{"compound": "Bi₂Sn₂Li₃", "space_group": "#12", "method": "DFT-PBEsol", "average nearest-neighbor distance at the 5-coordinate Sn site [Å]": 2.926}